Simulation summary

With LDA, we obtain for Al₂LuLaO₆ (R32) a CBM effective mass of 1.62 m₀. Calculations on Sc₃Ge₂N₃O₄ (I4̄m2) with PBEsol yield an enthalpy of formation of -1.67 eV/atom. With r²SCAN, we obtain for Na₂ZnSiO₄ (sodium zinc orthosilicate) (Pc) ((001)-plane biaxial strain: +2.4%) a calculated smallest direct gap of 3.913 eV. With PBE, we obtain for Er4V4In7 (I4/mmm) an a-axis lattice constant of 15.27 Å and a lattice parameter c of 5.922 Å.